At the MACE-MPA-0 (machine-learned potential) level, TiTaNi2AlSi3 [Pmm2] shows a Debye temperature ΘD from the average sound velocity of 438.1 K.